When rhombohedral LuTlOS (#166) is calculated with r²SCAN+rVV10, the density is 8.75 g/cm³ and the cohesive energy is 5.54 eV/atom.
When tetragonal RhSc₂ (#139) is calculated with DFT-PBE, the density is 5.29 g/cm³, the cohesive energy is 5.27 eV/atom and the states at Fermi level is 1.04 per eV per atom.
When hexagonal PtLiCs (#194) is calculated with r²SCAN+rVV10, the density is 6.67 g/cm³, the energy above competing phases is 298 meV/atom and the cohesive energy is 2.94 eV/atom.
When Co2TiO4 (cubic, Fd-3m) is measured, the density is 5.1 g/cm³ (298 K). We ran r²SCAN+U+rVV10 on tetragonal Co₂TiO₄ (dicobalt titanate) (#91) and found that its density is 5.07 g/cm³.
When Ga2O3 (α, R-3c) is measured, the density is 6.48 g/cm³ (293 K). We ran r²SCAN+U on Ga2O3 (Pbcn) (no spin) and found that its density is 6.63 g/cm³.
We ran DFT-r2SCAN on hexagonal GaOs₆B₃ (#194) and found that its density is 17.43 g/cm³, its energy above competing phases is 63 meV/atom, its cohesive energy is 7.15 eV/atom and its states at Fermi level is 0.30 per eV per atom.
We ran DFT-r2SCAN on orthorhombic AlPd₂Gd (#62) and found that its density is 8.85 g/cm³, its energy above competing phases is 10 meV/atom, its cohesive energy is 4.86 eV/atom and its states at Fermi level is 0.55 per eV per atom.
In the lab, As2S3 (orpiment, P21/c) shows a density of 3.49 g/cm³ (specific gravity). In the lab, As2S3 (phase not stated) shows a cohesive energy of 3.32 eV per atom (heats of formation). When monoclinic As₂S₃ (arsenious sulfide) (#5) is calculated with r²SCAN+rVV10, the density is 3.40 g/cm³, the energy above competing phases is 9 meV/atom and the cohesive energy is 3.23 eV/atom.
When orthorhombic SnPt₂Pa₂ (#65) is calculated with DFT-r2SCAN, the density is 14.74 g/cm³, the energy above competing phases is 35 meV/atom, the cohesive energy is 6.38 eV/atom and the states at Fermi level is 0.91 per eV per atom.
We ran DFT-r2SCAN on hexagonal Ni₉Ti₈Ge₂ (#187) and found that its density is 7.04 g/cm³, its energy above competing phases is 68 meV/atom, its cohesive energy is 5.04 eV/atom and its states at Fermi level is 0.81 per eV per atom.
We ran r²SCAN+D4 on monoclinic BiYLi₂I₆ (#11) and found that its density is 4.74 g/cm³ and its energy above competing phases is 46 meV/atom.
We ran DFT-r2SCAN on cubic AlTcTi₂ (#225) and found that its density is 5.97 g/cm³, its cohesive energy is 5.32 eV/atom and its states at Fermi level is 0.35 per eV per atom.
We ran r²SCAN+U on MnV5O6 (Pmm2) and found that its density is 5.52 g/cm³ and its energy above competing phases is 25 meV/atom.
When tetragonal PbBaLi₂O₄ (#121) is calculated with DFT-r2SCAN, the density is 6.03 g/cm³ and the cohesive energy is 4.30 eV/atom.
When serrabrancaite (MnPO₄·H₂O) is calculated with r²SCAN+U, the density is 3.13 g/cm³ and the energy above competing phases is -35 meV/atom.
When tetragonal HgTh₂P₂ (#129) is calculated with DFT-r2SCAN, the density is 9.66 g/cm³, the cohesive energy is 5.11 eV/atom and the states at Fermi level is 0.51 per eV per atom.
We ran r²SCAN+rVV10 on trigonal CdMg₄CaP₄ (#164) and found that its density is 3.00 g/cm³, its energy above competing phases is 43 meV/atom and its cohesive energy is 3.33 eV/atom.
We ran r²SCAN+rVV10 on rhombohedral InHoS₃ (#155) and found that its density is 5.33 g/cm³ and its energy above competing phases is 61 meV/atom.
We ran DFT-r2SCAN on hexagonal Mo₂VN₃ (#189) and found that its density is 8.25 g/cm³, its cohesive energy is 5.79 eV/atom and its states at Fermi level is 0.51 per eV per atom.
We ran DFT-r2SCAN on monoclinic FeSbO₃ (#15) and found that its density is 4.92 g/cm³, its energy above competing phases is 49 meV/atom and its cohesive energy is 4.64 eV/atom.
Measurements on AlKGe3O8 (paracelsian type, Pnma) find a density of 3.34 g/cm³. We ran r²SCAN+rVV10 on tetragonal AlKGe₃O₈ (#84) and found that its density is 5.10 g/cm³, its energy above competing phases is -31 meV/atom and its cohesive energy is 5.31 eV/atom.
We ran DFT-r2SCAN on hexagonal Ni₃NaB₂ (#180) and found that its density is 6.08 g/cm³, its cohesive energy is 4.77 eV/atom and its states at Fermi level is 0.20 per eV per atom.
When orthorhombic CdLi₂GeS₄ (#31) is calculated with DFT-PBE, the density is 3.11 g/cm³, the energy above competing phases is -25 meV/atom and the cohesive energy is 3.36 eV/atom.
We ran r²SCAN+rVV10 on triclinic Ni₃NaO₆Br (#1) and found that its density is 4.27 g/cm³ and its cohesive energy is 4.19 eV/atom.
We ran DFT-r2SCAN on monoclinic SrSiN₂ (#14) and found that its density is 4.33 g/cm³, its energy above competing phases is -90 meV/atom and its cohesive energy is 5.40 eV/atom.
When rhombohedral Sc₃Li₃Te₂O₁₂ (#146) is calculated with r²SCAN+rVV10, the density is 4.42 g/cm³, the energy above competing phases is 28 meV/atom and the cohesive energy is 5.34 eV/atom.
When KMnCl3 (tetragonal perovskite) is measured, the density is 2.67 g/cm³ (flotation in toluene). When KMnCl3 (P4/mbm) is calculated with DFT-r2SCAN, the density is 2.71 g/cm³, the energy above competing phases is -10 meV/atom and the cohesive energy is 3.49 eV/atom.
When trigonal LuNa₃F₆ (#163) is calculated with DFT-r2SCAN, the density is 4.29 g/cm³ and the cohesive energy is 4.78 eV/atom.
As measured, CdAl2Se4 (tetragonal, chalcopyrite type, I-4) has a density of 4.54 g/cm³ (calculated from X-ray cell). We ran DFT-r2SCAN on rhombohedral CdAl₂Se₄ (cadmium aluminum selenide) (#166) and found that its density is 4.48 g/cm³, its energy above competing phases is 94 meV/atom and its cohesive energy is 3.51 eV/atom.
When orthorhombic VBaO₃ (#36) is calculated with r²SCAN+U+rVV10, the density is 4.56 g/cm³ and the energy above competing phases is 88 meV/atom.
When YScO3 (Pnma) is measured, the density is 4.931 g/cm³ (perovskite, from unit-cell volume). We ran DFT-r2SCAN on orthorhombic perovskite yttrium orthoscandate and found that its density is 4.93 g/cm³, its energy above competing phases is 15 meV/atom and its cohesive energy is 7.19 eV/atom.
In experiments on WO3 (P21/c), the density is 7.16 g/cm³ and the cohesive energy is 2439.8 kJ/mol (enthalpy of atomisation at 298.15 K). When tetragonal tungstia (#130) is calculated with DFT-r2SCAN, the density is 7.11 g/cm³, the energy above competing phases is 5 meV/atom and the cohesive energy is 6.43 eV/atom.